Calculated properties

With r2SCAN meta-GGA, we obtain for Mg2Pt5Sn (space group Pbam) a plasma frequency of 2.67 eV, a rms Fermi velocity of 5.86 ×10⁵ m/s, a resistivity times mean free path of 42.4 ×10⁻¹⁶ Ω m², a lowest plasma frequency of 2.59 eV, a highest plasma frequency of 2.79 eV and a resistivity times mean free path along best axis of 39.3 ×10⁻¹⁶ Ω m². With r2SCAN meta-GGA, we obtain for Au5Ga2Al2 (space group P-1) a plasma frequency of 5.58 eV, a rms Fermi velocity of 9.02 ×10⁵ m/s, a resistivity times mean free path of 15.2 ×10⁻¹⁶ Ω m², a lowest plasma frequency of 5.07 eV, a highest plasma frequency of 6.29 eV and a resistivity times mean free path along best axis of 12.4 ×10⁻¹⁶ Ω m². Calculations on HfCd2In (space group P4/mmm) with r2SCAN meta-GGA yield a plasma frequency of 4.73 eV, a rms Fermi velocity of 7.54 ×10⁵ m/s, a resistivity times mean free path of 17.7 ×10⁻¹⁶ Ω m², a lowest plasma frequency of 4.36 eV, a highest plasma frequency of 4.91 eV and a resistivity times mean free path along best axis of 16.5 ×10⁻¹⁶ Ω m². Calculations on ScHf (space group Pmmn) with r2SCAN meta-GGA yield a plasma frequency of 3.18 eV, a rms Fermi velocity of 2.48 ×10⁵ m/s, a resistivity times mean free path of 13.3 ×10⁻¹⁶ Ω m², a lowest plasma frequency of 2.90 eV, a highest plasma frequency of 3.32 eV and a resistivity times mean free path along best axis of 11.5 ×10⁻¹⁶ Ω m². Calculations on Mg4ZnIn5 (space group P-1) with r2SCAN meta-GGA yield a plasma frequency of 7.52 eV, a rms Fermi velocity of 11.7 ×10⁵ m/s, a resistivity times mean free path of 10.7 ×10⁻¹⁶ Ω m², a lowest plasma frequency of 7.08 eV, a highest plasma frequency of 7.79 eV and a resistivity times mean free path along best axis of 10.2 ×10⁻¹⁶ Ω m². With r2SCAN meta-GGA, we obtain for Ca3Ni7B2 (space group R-3m) a plasma frequency of 2.22 eV, a rms Fermi velocity of 3.44 ×10⁵ m/s, a resistivity times mean free path of 36.6 ×10⁻¹⁶ Ω m², a lowest plasma frequency of 1.81 eV, a highest plasma frequency of 2.87 eV and a resistivity times mean free path along best axis of 23.6 ×10⁻¹⁶ Ω m². With r2SCAN meta-GGA, we obtain for ZrTi2Fe4As4 (space group Pm) a plasma frequency of 1.12 eV, a rms Fermi velocity of 1.37 ×10⁵ m/s, a resistivity times mean free path of 57.9 ×10⁻¹⁶ Ω m², a lowest plasma frequency of 0.90 eV, a highest plasma frequency of 1.26 eV and a resistivity times mean free path along best axis of 46.5 ×10⁻¹⁶ Ω m². With r2SCAN meta-GGA, we obtain for Y2PO (space group Pmmn) a plasma frequency of 2.35 eV, a rms Fermi velocity of 3.81 ×10⁵ m/s, a resistivity times mean free path of 35.4 ×10⁻¹⁶ Ω m², a lowest plasma frequency of 0.25 eV, a highest plasma frequency of 3.43 eV and a resistivity times mean free path along best axis of 16.2 ×10⁻¹⁶ Ω m². Calculations on LaFe2Si2 (space group I4/mmm) with r2SCAN meta-GGA yield a plasma frequency of 2.80 eV, a rms Fermi velocity of 3.14 ×10⁵ m/s, a resistivity times mean free path of 20.5 ×10⁻¹⁶ Ω m², a lowest plasma frequency of 2.60 eV, a highest plasma frequency of 3.17 eV and a resistivity times mean free path along best axis of 16.4 ×10⁻¹⁶ Ω m². With r2SCAN meta-GGA, we obtain for SrCa14Mg (space group P4/mmm) a plasma frequency of 2.95 eV, a rms Fermi velocity of 3.61 ×10⁵ m/s and a resistivity times mean free path of 22.1 ×10⁻¹⁶ Ω m². With r2SCAN meta-GGA, we obtain for Eu4Ge4O11 (space group Cmm2) a plasma frequency of 1.81 eV, a rms Fermi velocity of 1.07 ×10⁵ m/s, a resistivity times mean free path of 35.0 ×10⁻¹⁶ Ω m², a lowest plasma frequency of 0.41 eV, a highest plasma frequency of 2.64 eV and a resistivity times mean free path along best axis of 21.9 ×10⁻¹⁶ Ω m². With r2SCAN meta-GGA, we obtain for Li3Cr2PaSe6 (space group C2/m) a plasma frequency of 1.22 eV, a rms Fermi velocity of 2.15 ×10⁵ m/s, a resistivity times mean free path of 76.6 ×10⁻¹⁶ Ω m², a lowest plasma frequency of 0.60 eV, a highest plasma frequency of 1.52 eV and a resistivity times mean free path along best axis of 51.9 ×10⁻¹⁶ Ω m². With r2SCAN+U, we obtain for AgCuRhO4 (space group Imma) a plasma frequency of 1.68 eV, a rms Fermi velocity of 1.68 ×10⁵ m/s, a resistivity times mean free path of 32.0 ×10⁻¹⁶ Ω m², a lowest plasma frequency of 1.19 eV, a highest plasma frequency of 2.10 eV and a resistivity times mean free path along best axis of 20.6 ×10⁻¹⁶ Ω m². Calculations on ScNi4Sn (space group F-43m) with r2SCAN meta-GGA yield a plasma frequency of 2.97 eV, a rms Fermi velocity of 2.66 ×10⁵ m/s and a resistivity times mean free path of 15.6 ×10⁻¹⁶ Ω m². With r2SCAN+rVV10, we obtain for Ba6SbSe2I3 (space group C2/m) a plasma frequency of 2.92 eV, a rms Fermi velocity of 6.07 ×10⁵ m/s, a resistivity times mean free path of 35.7 ×10⁻¹⁶ Ω m², a lowest plasma frequency of 2.73 eV, a highest plasma frequency of 3.02 eV and a resistivity times mean free path along best axis of 33.9 ×10⁻¹⁶ Ω m². With r2SCAN meta-GGA, we obtain for TiPtAl (space group P-62m) a plasma frequency of 2.64 eV, a rms Fermi velocity of 3.55 ×10⁵ m/s, a resistivity times mean free path of 26.6 ×10⁻¹⁶ Ω m², a lowest plasma frequency of 0.72 eV, a highest plasma frequency of 4.46 eV and a resistivity times mean free path along best axis of 9.37 ×10⁻¹⁶ Ω m².